HSE run on zinc selenate (Cmcm, #63) finished: theoretical least direct gap = 4.58 eV, theoretical band gap with spin-orbit coupling = 4.23 eV
HSE run on RuBa3KO6 (R-3c, #167) finished: theoretical least direct gap = 2.90 eV
HSE run on NiCuFrF6 (Imma, #74) finished: theoretical least direct gap = 0.93 eV
r2SCAN+rVV10 run on Tm2LaTl3Te6 (C2/m, #12) (remark: 4f levels left out) finished: theoretical least direct gap = 1.41 eV, theoretical band gap with spin-orbit coupling = 0.81 eV, theoretical least direct gap with spin-orbit coupling = 1.21 eV
HSE run on Cs2Li2NpTe4 (C2/m) finished: theoretical least direct gap = 1.48 eV
HSE run on InZn2NaTe4 (I-42m, #121) finished: theoretical least direct gap = 1.92 eV, theoretical band gap with spin-orbit coupling = 1.62 eV, theoretical least direct gap with spin-orbit coupling = 1.62 eV
HSE run on AgSr2F6 (Cmce, #64) finished: theoretical least direct gap = 3.84 eV
r2SCAN+rVV10 run on CeCsS2 (P6_3/mmc, #194) finished: theoretical least direct gap = 0.71 eV
HSE run on CsAs4O6Br (P6/mmm) finished: theoretical least direct gap = 4.60 eV, theoretical band gap with spin-orbit coupling = 4.27 eV
r2SCAN+rVV10 run on C16H12FeN8 (C2/c, #15) finished: theoretical least direct gap = 2.09 eV
HSE run on C18H10CuN4O4 (P-1) finished: theoretical least direct gap = 3.61 eV
HSE run on Sm2Mo3O12 (C2/c) (remark: 4f levels left out) finished: theoretical least direct gap = 4.81 eV